GeSiCSn in I212121, no. 24, +2% uniaxial strain along [010]
functional: DFT-HSE06
unit-cell edge length a: 5.135 angstrom
unit-cell parameter b: 5.451 angstrom
c: 10.26 angstrom
volumetric mass density: 5.353 g/cm3
mean distance to the closest neighbouring atom: 2.137 angstrom
shortest C–X distance (X in the first shell): 1.932 angstrom

Sc3Fe2Cu in P4/mmm, no. 123
functional: MACE-MPA-0 (machine-learned potential)
c44: 37.33 GPa
Poisson's ratio (Voigt–Reuss–Hill average): 0.316
longitudinal sound velocity v_l (polycrystalline): 5.343 km/s
transverse elastic wave velocity in the polycrystal: 2.772 km/s
Debye temperature Θ_D from the average sound velocity: 366.0 K